Ca2BeF6 (No. 15), anion: F / r²SCAN+rVV10 / reaction energy for hydrolysis to HF 0.43 eV per H₂O